Calculations on the (001) surface of TiGeSi in No. 15 (film thickness 4.3 Å) with revPBE yield an electronic density of states near the Fermi level (within about 0.2 eV) of 0.699 states/eV per atom. Calculations on WC-type NbN with revPBE yield an electronic density of states near the Fermi level (within about 0.2 eV) of 0.113 states/eV per atom.